Crystal & Symmetry & System & Method & Result \\
\hline
orthorhombic ScPt₂Pb & Cmcm & - & GGA-PBEsol & ΔE_f -0.8 eV/atom \\
rhombohedral VTi₃Te₈ & R3̄m & - & r²SCAN+rVV10 & density of states within about 0.4 eV of the Fermi energy 0.496 states/eV per atom; spin polarization near the Fermi level 32.54 %; maximum spin magnetic moment on a single atom 1.696 μ_B \\
tetragonal Cd₃NbAu₄ & P4/mmm & lattice parameters set to Mg₃NbAu₄ values & PET-MAD-S 1.6 (machine-learned potential) & Voigt–Reuss–Hill shear modulus 25.71 GPa; modulus of elasticity (Hill average) 72.97 GPa; elastic modulus C11 159.7 GPa; elastic modulus C12 138.6 GPa; elastic modulus C13 151.9 GPa; elastic modulus C33 162.3 GPa \\
Y12AlSn3 & P4/mmm & +3.38% shear strain between [110] and [001] & r²SCAN & mean nearest-neighbor separation 3.361 angstrom; d_min(Y–first shell) 3.337 angstrom; longest Y–neighbour distance in the first coordination sphere 3.474 angstrom \\